Relaxed structures from a DFT study of TaCl adsorbed on Si-terminated TaSi2(10-12) precovered with 5.2 Cl per nm²

They can include metastable forms and reference structures, such as a clean host or a free molecule. Learned potentials proposed many of the starting structures, and made any amorphous part.

A slab (Cl9Si60Ta28), relaxed in rev-vdW-DF2 with the first 45 atoms held:
97
Lattice="14.3049 0 0 -4.6427 10.6756 0 0 0 25" pbc="T T F"
Si 10.787 1.638 6
Si 6.519 2.264 6.038
Si -0.298 5.197 6
Si 9.74 5.822 6.038
Si 2.923 8.755 6
Si -1.344 9.381 6.038
Si 13.721 0.529 6.488
Si 2.636 4.087 6.488
Si 5.857 7.646 6.488
Ta 8.317 0.564 6.88
Si 4.068 1.101 6.86
Ta 11.538 4.123 6.88
Si 7.289 4.66 6.86
Ta 0.454 7.681 6.88
Si 10.509 8.218 6.86
Ta 0.257 3.004 7.31
Ta 3.478 6.563 7.31
Ta 6.698 10.121 7.31
Ta 1.67 0.107 7.74
Ta 4.891 3.665 7.74
Ta 8.112 7.224 7.74
Si 9.069 3.049 7.759
Si -2.015 6.607 7.759
Si 1.205 10.166 7.759
Si 12.182 1.921 8.132
Si 1.098 5.48 8.132
Si 4.319 9.038 8.132
Si 6.761 2.045 8.581
Si 2.493 2.671 8.62
Si 9.981 5.604 8.581
Si 5.714 6.229 8.62
Si -1.103 9.162 8.581
Si 8.935 9.788 8.62
Si 9.695 0.936 9.069
Si -1.389 4.494 9.069
Si 1.831 8.053 9.069
Si 0.042 1.508 9.442
Si 3.263 5.067 9.442
Si 6.483 8.625 9.442
Ta 4.291 0.971 9.461
Ta 7.512 4.53 9.461
Ta 10.733 8.088 9.461
Ta 10.536 3.411 9.891
Ta -0.548 6.97 9.891
Ta 2.672 10.528 9.891
Ta 11.96 0.499 10.291
Si 5.048 3.448 10.32
Ta 0.866 4.084 10.283
Si 8.282 7.014 10.325
Ta 4.091 7.652 10.286
Si -2.814 10.552 10.324
Si 8.153 2.324 10.698
Si 11.404 5.867 10.721
Si 0.319 9.443 10.703
Si 1.698 6.654 11.133
Si 2.673 2.452 11.244
Si 12.787 3.098 11.174
Si 9.129 9.556 11.234
Si 4.9 10.201 11.154
Si 5.887 6.021 11.254
Si 8.895 4.927 11.714
Si 5.678 1.355 11.761
Si -2.2 8.464 11.77
Si 10.33 1.848 11.939
Ta 0.262 1.429 11.977
Ta 3.47 4.986 11.982
Ta 6.695 8.553 11.98
Si -0.666 5.422 12.188
Si 2.556 9 12.184
Ta 3.319 0.248 12.418
Ta 6.531 3.819 12.413
Ta 9.752 7.352 12.45
Ta 0.082 7.944 12.812
Ta 7.973 0.873 12.866
Si 1.123 3.898 12.9
Ta 11.116 4.314 12.852
Si 4.328 7.462 12.904
Si 12.138 0.401 12.965
Si 4.188 2.82 13.145
Si -3.689 9.949 13.143
Si 7.404 6.387 13.153
Si 8.755 3.275 13.549
Si -2.246 6.638 13.51
Si 0.99 10.239 13.501
Si 1.97 6.355 13.738
Si 13.029 2.579 13.8
Si 5.282 9.945 13.754
Ta 10.562 1.919 14.535
Cl 3.343 1.585 14.755
Cl 6.549 5.203 14.789
Cl 9.774 8.712 14.761
Cl -1.122 7.55 15.143
Cl 6.744 0.467 15.155
Cl -0.52 2.416 15.785
Cl 2.32 5.933 15.776
Cl 5.541 9.338 15.782
Cl 10.176 2.208 16.785

A slab (Cl9Si60Ta28), relaxed in rev-vdW-DF2 with the first 45 atoms held:
97
Lattice="14.3049 0 0 -4.6427 10.6756 0 0 0 25" pbc="T T F"
Si 10.787 1.638 6
Si 6.519 2.264 6.038
Si -0.298 5.197 6
Si 9.74 5.822 6.038
Si 2.923 8.755 6
Si -1.344 9.381 6.038
Si 13.721 0.529 6.488
Si 2.636 4.087 6.488
Si 5.857 7.646 6.488
Ta 8.317 0.564 6.88
Si 4.068 1.101 6.86
Ta 11.538 4.123 6.88
Si 7.289 4.66 6.86
Ta 0.454 7.681 6.88
Si 10.509 8.218 6.86
Ta 0.257 3.004 7.31
Ta 3.478 6.563 7.31
Ta 6.698 10.121 7.31
Ta 1.67 0.107 7.74
Ta 4.891 3.665 7.74
Ta 8.112 7.224 7.74
Si 9.069 3.049 7.759
Si -2.015 6.607 7.759
Si 1.205 10.166 7.759
Si 12.182 1.921 8.132
Si 1.098 5.48 8.132
Si 4.319 9.038 8.132
Si 6.761 2.045 8.581
Si 2.493 2.671 8.62
Si 9.981 5.604 8.581
Si 5.714 6.229 8.62
Si -1.103 9.162 8.581
Si 8.935 9.788 8.62
Si 9.695 0.936 9.069
Si -1.389 4.494 9.069
Si 1.831 8.053 9.069
Si 0.042 1.508 9.442
Si 3.263 5.067 9.442
Si 6.483 8.625 9.442
Ta 4.291 0.971 9.461
Ta 7.512 4.53 9.461
Ta 10.733 8.088 9.461
Ta 10.536 3.411 9.891
Ta -0.548 6.97 9.891
Ta 2.672 10.528 9.891
Ta 11.952 0.516 10.278
Si 5.044 3.436 10.319
Ta 0.87 4.067 10.283
Si 8.276 7.013 10.328
Ta 4.09 7.634 10.278
Si -2.828 10.569 10.314
Si 8.179 2.323 10.696
Si 11.393 5.889 10.695
Si 0.335 9.423 10.681
Si 12.781 3.118 11.14
Si 1.707 6.622 11.132
Si 4.913 10.189 11.127
Si 5.873 5.996 11.246
Si 2.711 2.472 11.251
Si 9.136 9.585 11.29
Si 5.71 1.337 11.69
Si 8.894 4.927 11.746
Si -2.216 8.475 11.771
Ta 0.234 1.435 11.998
Ta 3.477 4.923 12.033
Ta 6.683 8.533 11.993
Si 10.396 1.863 12.151
Si -0.711 5.432 12.177
Si 2.537 8.981 12.181
Ta 3.361 0.22 12.376
Ta 6.531 3.795 12.405
Ta 9.748 7.373 12.439
Ta 7.952 0.82 12.807
Ta 11.149 4.387 12.8
Ta 0.086 7.947 12.801
Si 12.146 0.289 12.896
Si 1.084 4.014 12.937
Si 4.327 7.449 12.898
Si 7.389 6.358 13.137
Si -3.596 10.031 13.232
Si 4.358 2.711 13.321
Si 8.842 3.123 13.485
Si -2.248 6.68 13.508
Si 0.964 10.261 13.524
Si 12.814 2.569 13.729
Si 2.047 6.466 13.734
Si 5.137 9.868 13.73
Ta 2.116 1.938 14.101
Cl 6.537 5.145 14.753
Cl 9.787 8.749 14.754
Cl 6.751 0.484 15.145
Cl 9.934 4.032 15.131
Cl -1.112 7.568 15.133
Cl 13.051 2.276 15.81
Cl 2.391 5.989 15.768
Cl 5.489 9.438 15.767
Cl 2.085 1.261 16.291

A slab (Cl8Si60Ta27), relaxed in rev-vdW-DF2 with the first 45 atoms held:
95
Lattice="14.3049 0 0 -4.6427 10.6756 0 0 0 25" pbc="T T F"
Si 10.787 1.638 6
Si 6.519 2.264 6.038
Si -0.298 5.197 6
Si 9.74 5.822 6.038
Si 2.923 8.755 6
Si -1.344 9.381 6.038
Si 13.721 0.529 6.488
Si 2.636 4.087 6.488
Si 5.857 7.646 6.488
Ta 8.317 0.564 6.88
Si 4.068 1.101 6.86
Ta 11.538 4.123 6.88
Si 7.289 4.66 6.86
Ta 0.454 7.681 6.88
Si 10.509 8.218 6.86
Ta 0.257 3.004 7.31
Ta 3.478 6.563 7.31
Ta 6.698 10.121 7.31
Ta 1.67 0.107 7.74
Ta 4.891 3.665 7.74
Ta 8.112 7.224 7.74
Si 9.069 3.049 7.759
Si -2.015 6.607 7.759
Si 1.205 10.166 7.759
Si 12.182 1.921 8.132
Si 1.098 5.48 8.132
Si 4.319 9.038 8.132
Si 6.761 2.045 8.581
Si 2.493 2.671 8.62
Si 9.981 5.604 8.581
Si 5.714 6.229 8.62
Si -1.103 9.162 8.581
Si 8.935 9.788 8.62
Si 9.695 0.936 9.069
Si -1.389 4.494 9.069
Si 1.831 8.053 9.069
Si 0.042 1.508 9.442
Si 3.263 5.067 9.442
Si 6.483 8.625 9.442
Ta 4.291 0.971 9.461
Ta 7.512 4.53 9.461
Ta 10.733 8.088 9.461
Ta 10.536 3.411 9.891
Ta -0.548 6.97 9.891
Ta 2.672 10.528 9.891
Ta 11.952 0.526 10.281
Si 5.062 3.45 10.329
Ta 0.875 4.081 10.275
Si 8.279 6.997 10.335
Ta 4.095 7.641 10.28
Si -2.813 10.563 10.33
Si 8.175 2.331 10.686
Si 11.4 5.876 10.694
Si 0.318 9.441 10.697
Si 1.697 6.65 11.137
Si 4.911 10.212 11.136
Si 12.782 3.096 11.151
Si 2.666 2.45 11.254
Si 5.883 5.996 11.266
Si 9.103 9.56 11.256
Si 5.679 1.355 11.749
Si 8.875 4.888 11.769
Si -2.195 8.464 11.763
Ta 0.243 1.429 11.991
Ta 3.464 4.98 11.987
Ta 6.679 8.539 11.991
Si 10.367 1.88 12.129
Si -0.662 5.431 12.184
Si 2.562 8.999 12.177
Ta 3.326 0.245 12.422
Ta 6.57 3.783 12.423
Ta 9.764 7.35 12.445
Ta 7.961 0.879 12.809
Ta 11.151 4.388 12.786
Ta 0.089 7.952 12.811
Si 12.167 0.378 12.901
Si 1.104 3.885 12.902
Si 4.334 7.464 12.905
Si 4.194 2.816 13.139
Si 7.412 6.362 13.143
Si -3.68 9.938 13.138
Si -2.23 6.666 13.515
Si 1.002 10.246 13.497
Si 9.005 3.191 13.654
Si 1.984 6.372 13.733
Si 5.207 9.973 13.736
Si 12.941 2.753 13.782
Cl 3.338 1.586 14.749
Cl 6.605 5.117 14.761
Cl 9.772 8.718 14.752
Cl 6.735 0.499 15.135
Cl -1.106 7.584 15.145
Cl -0.842 2.312 15.784
Cl 2.323 5.934 15.771
Cl 5.532 9.492 15.768
